When K2C2 in I41/acd is calculated with r2SCAN meta-GGA, the bulk over shear modulus is 2.40, the longitudinal sound speed is 4.46 km/s, the transverse sound speed is 2.31 km/s, the mean sound speed is 2.58 km/s, the Debye temperature is 259 K and the minimum lattice thermal conductivity is 0.57 W/(m K).